{"compound": "ZrSnS2Se2", "space_group": "Pm", "system": "sheet, 2 layers", "method": "PBE+D3(BJ)", "cleavage energy [J/m2]": 0.38}
{"compound": "SnTiSe4", "space_group": "C2/m, no. 12", "system": "nanosheet, number of layers: 1", "method": "rev-vdW-DF2", "remark": "doubtful", "cleavage energy [J/m2]": 0.34}